Computed values

ωB97X-D3(BJ) gives gaseous SF4⁺ (doublet, cation of: sulfur tetrafluoride) a Hirshfeld charge of the sulfur atom of 0.78 e, a Hirshfeld q_min(F) of 0.04 e, a highest q_Hirshfeld among the F atoms of 0.07 e, a Hirshfeld spin density on S of 0.47, a lowest integrated spin density on a single F atom (Hirshfeld partitioning) of 0.03 and a highest F Hirshfeld spin population of 0.23.